Calculated properties

With DFT-r2SCAN, we obtain for a Ga atom (bonded to 4 O; 3.73 Å from the defect) at an O vacancy with one H 4.1 Å away (charge +1; as H on metal; the missing O was bonded to 3 Ga; the metals nearest to the vacant site are Ga at 2.2 Å, Ga at 2.6 Å, Ga at 2.9 Å, Ga at 3.1 Å and Ga at 3.1 Å) in amorphous In-Ga mixed oxide with a molar In-to-Ga ratio of 1:5 (remark: such values missed their lab check; a learned potential made the glass) a ⁷¹Ga C_Q of -18.2 MHz and an EFG asymmetry parameter η of 0.83.

With HSE06 on r²SCAN geometries, we obtain for a Ga atom (bonded to 4 O at 1.80 to 1.86 Å) in amorphous 1:4:1 indium-gallium-zinc oxide (defect-free, melt-quenched sample 6) (remark: such values missed their lab check; a learned potential made the glass) a ⁷¹Ga C_Q of -18.5 MHz.

Calculations on a Ga atom (neighbours O at 1.95, 2.01, 2.01, 2.02 and 2.34 Å; H at 1.54 Å; nearest metal Ga at 2.94 Å; 1.54 Å from the defect) at an O vacancy holding one H (charge -1; as H on metal; the missing O was bonded to 3 Ga; nearest metals Ga at 1.7 Å, Ga at 1.7 Å, Ga at 2.0 Å, Ga at 3.3 Å and Ga at 3.3 Å) in amorphous Ga2O3 with HSE06 on r²SCAN geometries (remark: such values missed their lab check; a learned potential made the glass; metals trap two of the electrons) yield a ⁷¹Ga C_Q of -30.3 MHz and an EFG asymmetry parameter η of 0.45.

With DFT-r2SCAN, we obtain for a Ga atom (bonded to 4 O; 3.76 Å from the defect) at interstitial H (charge -1; as H on metal; nearest metals Ga at 1.6 Å, Zn at 2.0 Å, Ga at 3.1 Å, Zn at 3.1 Å and Zn at 3.2 Å) in amorphous Ga-Zn oxide (Ga:Zn = 5:1) (remark: such values missed their lab check; a learned potential made the glass; usually not the lowest form at this charge; includes a lasting rearrangement of the glass) a ⁷¹Ga C_Q of -29.6 MHz and an EFG asymmetry parameter η of 0.17.

Calculations on a Ga atom (bonded to 4 O; 2.97 Å from the defect) at interstitial H (charge -1; as H on metal; nearest metals Ga at 1.5 Å, Ga at 2.5 Å, Ga at 2.8 Å, Ga at 3.0 Å and Ga at 3.1 Å) in amorphous Ga-Zn oxide (Ga:Zn = 2:1) with HSE06 on r²SCAN geometries (remark: such values missed their lab check; a learned potential made the glass; usually not the lowest form at this charge) yield a ⁷¹Ga C_Q of -21.0 MHz.